Computed values

Within ωB97M-V//ωB97X-D3(BJ), gaseous CH2BrCH2 (remark: not checked against measurements) is found to have a first adiabatic ionization energy (cation relaxes to a rearranged structure) of 7.58 eV.
gaseous GeH3F (name: fluorogermane) was studied in ωB97M-V//ωB97X-D3(BJ) (remark: not checked against measurements), where its first adiabatic ionization energy (cation relaxes to a rearranged structure) equals 10.04 eV.
gaseous WF4(OSiMe3) (name: tetrafluoro(trimethylsiloxo)tungsten) was studied in ωB97M-V//ωB97X-D3(BJ) (remark: not checked against measurements), where its adiabatic ionisation energy equals 7.46 eV.
gaseous AlMe2(NEtMe) (name: (ethylmethylamido)dimethylaluminium) was studied in PBE0-D3(BJ)//ωB97X-D3(BJ) (remark: not checked against measurements), where its adiabatic ionisation energy equals 7.41 eV.